orthorhombic (Pca2_1) Hf0.5Zr0.5O2(001) ferroelectric capacitor with Ta-terminated TaC(111) electrodes at zero bias, 8 cation planes thick, ordered alloy, rock-salt TaC strained to fit the film, abrupt single-domain model, polarization counted from cubic fluorite, polarized from bottom to top, with one O moved from the film's outermost layer into the electrode at the bottom interface, one per 79 Å², neutral cell, planes counted from the interface that the polarization points away from
functional: r2SCAN+rVV10
remark: not checked against measurements
layer-averaged cation Bader charge (cation layer 7): 2.66 e
layer-averaged cation Bader charge (cation layer 8): 2.19 e